We ran r²SCAN on CaZnGe (No. 194) and found that its states at the Fermi level per eV per atom of its element (Ca 3d) is 0.29, its states at the Fermi level per eV per atom of its element (Zn 3d) is 0.008, its states at the Fermi level per eV per atom of its element (Ge 4s) is 0.003 and its states at the Fermi level per eV per atom of its element (Ge 4p) is 0.18.
We ran r²SCAN on BaAg<sub>6</sub>In<sub>4</sub> (No. 174) and found that its states at the Fermi level per eV per atom of its element (Ba 5d) is 0.91, its states at the Fermi level per eV per atom of its element (Ag 4d) is 0.062, its states at the Fermi level per eV per atom of its element (In 5s) is 0.094 and its states at the Fermi level per eV per atom of its element (In 5p) is 0.65.
When CuCoOS (No. 11) is calculated with r²SCAN, the states at the Fermi level per eV per atom of its element (Cu 3d) is 0.33, the states at the Fermi level per eV per atom of its element (Co 3d) is 0.39, the states at the Fermi level per eV per atom of its element (O 2p) is 0.33 and the states at the Fermi level per eV per atom of its element (S 3p) is 0.11.
When TiRhPt (No. 194) is calculated with r²SCAN, the states at the Fermi level per eV per atom of its element (Ti 3d) is 0.75, the states at the Fermi level per eV per atom of its element (Rh 4d) is 0.44 and the states at the Fermi level per eV per atom of its element (Pt 5d) is 0.29.
We ran r²SCAN on Sr<sub>2</sub>Au<sub>5</sub>Zn<sub>2</sub> (No. 123) and found that its states at the Fermi level per eV per atom of its element (Sr 4d) is 0.38, its states at the Fermi level per eV per atom of its element (Au 5d) is 0.040 and its states at the Fermi level per eV per atom of its element (Zn 3d) is 0.007.
We ran r²SCAN on CaMnRhSi2 (I-4m2) and found that its states at the Fermi level per eV per atom of its element (Ca 3d) is 0.22, its states at the Fermi level per eV per atom of its element (Mn 3d) is 0.50, its states at the Fermi level per eV per atom of its element (Rh 4d) is 0.40 and its states at the Fermi level per eV per atom of its element (Si 3p) is 0.23.
When Ca<sub>2</sub>LaNi<sub>8</sub>Pt (No. 166) is calculated with r²SCAN, the states at the Fermi level per eV per atom of its element (Ca 3d) is 0.15, the states at the Fermi level per eV per atom of its element (La 5d) is 0.30, the states at the Fermi level per eV per atom of its element (La 4f) is 0.044, the states at the Fermi level per eV per atom of its element (Ni 3d) is 0.64 and the states at the Fermi level per eV per atom of its element (Pt 5d) is 0.23.
When Mg<sub>4</sub>RuIrSi<sub>2</sub> (No. 187) is calculated with r²SCAN, the states at the Fermi level per eV per atom of its element (Ru 4d) is 0.77, the states at the Fermi level per eV per atom of its element (Ir 5d) is 0.41 and the states at the Fermi level per eV per atom of its element (Si 3p) is 0.50.
When MnCu<sub>6</sub>Ga (No. 187) is calculated with r²SCAN, the states at the Fermi level per eV per atom of its element (Mn 3d) is 0.37, the states at the Fermi level per eV per atom of its element (Cu 3d) is 0.076, the states at the Fermi level per eV per atom of its element (Ga 4s) is 0.085 and the states at the Fermi level per eV per atom of its element (Ga 4p) is 0.29.
We ran r²SCAN on Ni<sub>2</sub>GaSi<sub>3</sub> (No. 20) and found that its states at the Fermi level per eV per atom of its element (Ni 3d) is 0.13, its states at the Fermi level per eV per atom of its element (Ga 4s) is 0.027, its states at the Fermi level per eV per atom of its element (Ga 4p) is 0.10 and its states at the Fermi level per eV per atom of its element (Si 3p) is 0.12.
We ran r²SCAN on Fe<sub>2</sub>Rh<sub>3</sub>Pd<sub>3</sub> (No. 47) and found that its states at the Fermi level per eV per atom of its element (Fe 3d) is 0.32, its states at the Fermi level per eV per atom of its element (Rh 4d) is 1.03 and its states at the Fermi level per eV per atom of its element (Pd 4d) is 0.58.
When TaW (No. 227) is calculated with r²SCAN, the states at the Fermi level per eV per atom of its element (Ta 5d) is 0.76 and the states at the Fermi level per eV per atom of its element (W 5d) is 0.47.
When Pt<sub>5</sub>InAs (No. 123) is calculated with r²SCAN, the states at the Fermi level per eV per atom of its element (Pt 5d) is 0.12, the states at the Fermi level per eV per atom of its element (In 5s) is 0.036, the states at the Fermi level per eV per atom of its element (In 5p) is 0.10, the states at the Fermi level per eV per atom of its element (As 4s) is 0.024 and the states at the Fermi level per eV per atom of its element (As 4p) is 0.089.
When Y<sub>5</sub>Co<sub>2</sub>Ag<sub>2</sub> (No. 2) is calculated with r²SCAN, the states at the Fermi level per eV per atom of its element (Y 4d) is 0.89, the states at the Fermi level per eV per atom of its element (Co 3d) is 0.62 and the states at the Fermi level per eV per atom of its element (Ag 4d) is 0.044.
When Hf<sub>2</sub>Cr<sub>3</sub>Ir (No. 194) is calculated with r²SCAN, the states at the Fermi level per eV per atom of its element (Hf 5d) is 0.57, the states at the Fermi level per eV per atom of its element (Cr 3d) is 0.74 and the states at the Fermi level per eV per atom of its element (Ir 5d) is 0.37.
We ran r²SCAN on TiNi<sub>2</sub>Rh (No. 123) and found that its states at the Fermi level per eV per atom of its element (Ti 3d) is 0.17, its states at the Fermi level per eV per atom of its element (Ni 3d) is 0.55 and its states at the Fermi level per eV per atom of its element (Rh 4d) is 0.39.
We ran r²SCAN on Ca2PtSi3 (Fmmm) and found that its states at the Fermi level per eV per atom of its element (Ca 3d) is 0.25, its states at the Fermi level per eV per atom of its element (Pt 5d) is 0.20 and its states at the Fermi level per eV per atom of its element (Si 3p) is 0.35.
When Nb<sub>5</sub>Al<sub>2</sub>C<sub>3</sub> (No. 166) is calculated with r²SCAN, the states at the Fermi level per eV per atom of its element (Nb 4d) is 0.47, the states at the Fermi level per eV per atom of its element (Al 3p) is 0.063 and the states at the Fermi level per eV per atom of its element (C 2p) is 0.11.
When Au<sub>4</sub>SiBi (No. 63) is calculated with r²SCAN, the states at the Fermi level per eV per atom of its element (Au 5d) is 0.082, the states at the Fermi level per eV per atom of its element (Si 3p) is 0.35, the states at the Fermi level per eV per atom of its element (Bi 6s) is 0.007 and the states at the Fermi level per eV per atom of its element (Bi 6p) is 0.58.
When YZrGa<sub>4</sub> (No. 71) is calculated with r²SCAN, the states at the Fermi level per eV per atom of its element (Y 4d) is 0.55, the states at the Fermi level per eV per atom of its element (Zr 4d) is 0.68, the states at the Fermi level per eV per atom of its element (Ga 4s) is 0.009 and the states at the Fermi level per eV per atom of its element (Ga 4p) is 0.13.
We ran r²SCAN on BaMg<sub>2</sub>PdZn (No. 123) and found that its states at the Fermi level per eV per atom of its element (Ba 5d) is 1.36, its states at the Fermi level per eV per atom of its element (Pd 4d) is 0.11 and its states at the Fermi level per eV per atom of its element (Zn 3d) is 0.005.
We ran r²SCAN on Mg5In6Al (Immm) and found that its states at the Fermi level per eV per atom of its element (In 5s) is 0.10, its states at the Fermi level per eV per atom of its element (In 5p) is 0.37 and its states at the Fermi level per eV per atom of its element (Al 3p) is 0.28.
When Ni<sub>3</sub>Fe<sub>2</sub>Sb(PO<sub>4</sub>)<sub>6</sub> (No. 146) is calculated with r²SCAN+U, the states at the Fermi level per eV per atom of its element (Ni 3d) is 0.40, the states at the Fermi level per eV per atom of its element (Fe 3d) is 0.024, the states at the Fermi level per eV per atom of its element (Sb 5s) is 0.001, the states at the Fermi level per eV per atom of its element (Sb 5p) is 0.001, the states at the Fermi level per eV per atom of its element (P 3p) is 0.006 and the states at the Fermi level per eV per atom of its element (O 2p) is 0.21.
We ran r²SCAN on Ni<sub>4</sub>CuAl (No. 2) and found that its states at the Fermi level per eV per atom of its element (Ni 3d) is 0.98, its states at the Fermi level per eV per atom of its element (Cu 3d) is 0.15 and its states at the Fermi level per eV per atom of its element (Al 3p) is 0.22.
When CaMnHf<sub>2</sub>N<sub>4</sub> (No. 63) is calculated with r²SCAN, the states at the Fermi level per eV per atom of its element (Ca 3d) is 0.018, the states at the Fermi level per eV per atom of its element (Mn 3d) is 0.15, the states at the Fermi level per eV per atom of its element (Hf 5d) is 0.024 and the states at the Fermi level per eV per atom of its element (N 2p) is 0.035.
When ZrTi<sub>4</sub>N<sub>6</sub> (No. 63) is calculated with r²SCAN, the states at the Fermi level per eV per atom of its element (Zr 4d) is 0.18, the states at the Fermi level per eV per atom of its element (Ti 3d) is 0.73 and the states at the Fermi level per eV per atom of its element (N 2p) is 0.11.
When BaRuIrB<sub>2</sub> (No. 119) is calculated with r²SCAN, the states at the Fermi level per eV per atom of its element (Ba 5d) is 0.79, the states at the Fermi level per eV per atom of its element (Ru 4d) is 0.69, the states at the Fermi level per eV per atom of its element (Ir 5d) is 0.34 and the states at the Fermi level per eV per atom of its element (B 2p) is 0.30.
We ran r²SCAN on Hf<sub>4</sub>AuSiC<sub>2</sub> (No. 187) and found that its states at the Fermi level per eV per atom of its element (Hf 5d) is 0.59, its states at the Fermi level per eV per atom of its element (Au 5d) is 0.093, its states at the Fermi level per eV per atom of its element (Si 3p) is 0.18 and its states at the Fermi level per eV per atom of its element (C 2p) is 0.091.
When YScMgAl (No. 216) is calculated with r²SCAN, the states at the Fermi level per eV per atom of its element (Y 4d) is 0.87, the states at the Fermi level per eV per atom of its element (Sc 3d) is 1.08 and the states at the Fermi level per eV per atom of its element (Al 3p) is 0.072.
We ran r²SCAN on SrMnZr<sub>2</sub>N<sub>4</sub> (No. 63) and found that its states at the Fermi level per eV per atom of its element (Sr 4d) is 0.071, its states at the Fermi level per eV per atom of its element (Mn 3d) is 0.46, its states at the Fermi level per eV per atom of its element (Zr 4d) is 0.14 and its states at the Fermi level per eV per atom of its element (N 2p) is 0.10.
When SrWNiP2 (I-4m2) is calculated with r²SCAN, the states at the Fermi level per eV per atom of its element (Sr 4d) is 0.24, the states at the Fermi level per eV per atom of its element (W 5d) is 1.06, the states at the Fermi level per eV per atom of its element (Ni 3d) is 0.33 and the states at the Fermi level per eV per atom of its element (P 3p) is 0.15.
When Ni<sub>2</sub>PtAu (No. 47) is calculated with r²SCAN, the states at the Fermi level per eV per atom of its element (Ni 3d) is 1.20, the states at the Fermi level per eV per atom of its element (Pt 5d) is 0.62 and the states at the Fermi level per eV per atom of its element (Au 5d) is 0.21.